First-principles data

At the DFT-PBEsol level, the (010) surface of In2Ga2P3Bi in Cm (8.2 Å film) shows a surface energy γ of 0.48 J m-2. According to DFT (LDA), a chlorine atom occupying an oxygen lattice site (Cl_O) (2-fold site) in Li2 O5 Si2 in Ccc2 (1 in 20) has an a-axis lattice constant of 5.854 Å, a b-axis lattice constant of 15.05 Å, a lattice parameter c of 4.697 Å, a doped-site bond distance d_avg, averaged over the 2 nearest neighbours of 2.224 Å and a per-atom volume change ΔV/V0 of 4.294 %. At the r2SCAN+rVV10 level, Mo1 Se4 W1 in Pmma shows a hole conductivity effective mass (directional harmonic mean) of 0.903 m0. At the r2SCAN+D4 level, a free-standing 2D crystal of vulcanite (CuTe) (3 layers) shows a density of states within about 0.2 eV of the Fermi energy of 0.347 states/eV per atom. According to DFT-PBEsol, a slab cut parallel to the (010) plane of Ba1 S2 Sn1 (about 12 Å thick) has a VBM depth below vacuum of 3.76 eV. At the MS2 level, a slab cut parallel to the (001) plane of Mo (about 8 Å thick, with W for the outermost Mo) shows a density of states within about 0.2 eV of the Fermi energy of 1.297 states/eV per atom. According to PBE0@PBE, a Pt1 S4 Sn1(110) slab in Imma (5.1 Å film) has a theoretical minimum direct energy gap of 1.689 eV. According to DFT (LDA), P substituting for S (next to 3 W) in WMoS2Te2 in P3m1 (12.5% P) has a theoretical highest occupied to lowest unoccupied eigenvalue gap of 0.000 eV. According to PET-OMat-S (machine-learned potential), a Hf1 Si2 Ti1(010) slab in P21/m (5.5 Å film) has a surface energy γ of 1.81 J m-2. At the DFT-PBE level, Al1 Bi1 In1 Sb1 in R3m (remark: without LO-TO splitting) shows a highest phonon wavenumber at q = 0 (without LO–TO splitting) of 291 1/cm. At the HSE06@PBE level, Mg3 S1 Se5 Zn3 in Cm shows a theoretical minimum direct energy gap of 2.569 eV. According to HSE06@PBE, an As1 Ga1 In1 P1(010) slab in Pmc21 (21.5 Å film) has a conduction band minimum below the vacuum level of 4.02 eV. At the DFT (LDA) level, a neutral tungsten monovacancy (V_W) in a sheet of S2 W1 (under +1.2% of biaxial strain in its plane, 36-atom cell, W-rich) (remark: doubtful: it includes the strain energy of another functional's geometry) shows an energy of formation of 7.05 eV. At the DFT-r2SCAN level, a neutral tin antisite on the zirconium site (Sn_Zr) in Ba2 O6 Sn1 Zr1 in Fm-3m (40-atom cell) shows a mean radial shift ⟨Δr⟩ of the defect's first neighbours (negative if inward) of -0.019 Å and a largest host-atom relaxation distance of 0.019 Å. According to DFT-PBE, Ge1 Te1 in P63/mmc (remark: doubtful) has a density of states within about 0.2 eV of the Fermi energy of 0.126 states/eV per atom. According to DFT-PBEsol, a Ge1 La1 Pt2 Si1(010) slab in Pmm2 (6.5 Å film) has a work function φ of 4.07 eV. At the DFT-PBEsol level, a ullmannite NiSbS(001) slab (11.7 Å film) shows a work function φ of 4.70 eV. According to optB86b-vdW, a rhombohedral Sb(10-11) slab in R-3m (7.2 Å film) has a work function φ of 4.65 eV. In experiments on Sb (R-3m), the work function is 4.55 eV (polycrystal, preferred literature value). At the PET-MAD-S 1.6 (machine-learned potential) level, Mg2 Sb3 in P-3m1 shows a formation energy per atom of -0.17 eV per atom. At the DFT-PBE level, a neutral copper monovacancy (V_Cu) in Ba2 Cu1 O2 Se1 in P4/mmm (24-atom cell) shows a mean radial shift ⟨Δr⟩ of the defect's first neighbours (negative if inward) of 0.197 Å and a largest host-atom relaxation distance of 0.197 Å. According to DFT (LDA), a La1 Ni2 P2(100) slab in I4/mmm (5.9 Å film) (remark: doubtful: it includes the strain energy of another functional's geometry) has a surface energy γ of 1.65 J m-2. At the DFT-r2SCAN level, a C2 W1 Zr1(11-20) slab in P-6m2 (6.1 Å film) shows a work function φ of 3.45 eV. At the DFT-PBE level, a neutral O interstitial in SrHfCu2Sb4 in P4mm (32-atom cell) shows a largest host-atom relaxation distance of 0.424 Å. At the PBE+D3 level, As1 Ga3 In3 Sb5 in Cm shows a V/N of 31.6 Å^3/atom. At the PBE+D3 level, S6 Si2 Sn1 in C2 shows a formation energy per atom of -0.65 eV per atom. According to PBE+D3(BJ), a free-standing 2D crystal of 3R-NbSe2 (1 layer) has a density of states within about 0.2 eV of the Fermi energy of 0.885 states/eV per atom. At the LAK level, Sn3MoO8 in Immm shows a density of states within about 0.4 eV of the Fermi energy of 0.230 states/eV per atom. At the DFT-PBEsol level, Cu2 Ga1 In1 O4 in P-3m1 shows a wavenumber of the lowest-lying optical phonon at the Brillouin zone centre (negative if imaginary) of 39.72 1/cm. At the PET-OMat-S (machine-learned potential) level, a bromine atom occupying a tellurium lattice site (Br_Te) in Hf3 S1 Se4 Te1 in P3m1 (1 in 4) (remark: doubtful: it includes the strain energy of another functional's geometry) shows a substitution energy of -0.92 eV. At the DFT (LDA) level, a phosphorus atom occupying a selenium lattice site (P_Se) in CdI2-type PtSe2 (1 in 18) (remark: doubtful: it includes the strain energy of another functional's geometry) shows a substitution energy of 0.18 eV. According to DFT-r2SCAN, a hcp Re(10-11) slab (10.5 Å film) (remark: doubtful: it includes the strain energy of another functional's geometry) has a surface energy γ of 3.51 J m-2. At the SevenNet-0 (machine-learned potential) level, an O2 Si1(100) slab in P21 (13.1 Å film) shows a surface energy γ of 1.69 J m-2. Experimentally, O2 Si1 (amorphous) has a mean surface energy of 0.26 J/m² (296 K, total surface energy (enthalpy), heat of solution).